NiCu<sub>2</sub>Si (space group #119), (100) surface plane, film thickness 9.0 Å by DFT-HSE06 → calculated bandgap energy 0.00 eV